Computed values

When monoclinic InRuO4(11-1) surface (space group P2/c, no. 13) is calculated with r2SCAN meta-GGA, the E_surf is 1.0 J/m^2.